Simulation summary

RuAl(110) (clean surface), surface Ru atom (bonded to H, 6 Al and 4 Ru; 0.1 Å above the adsorbate-free surface's top heavy atom) beside reacted SiH(NMe2)3 (split into C6H18N3Si (on Ru) and H (on Ru)), coverage 1.00 per nm² / RPBE ΔSCF on r2SCAN+rVV10 geometries (remark: its lab check passed, but had no case like this; other products may be lower) / Ru 3d5/2 binding energy shift relative to the substrate peak -0.09 eV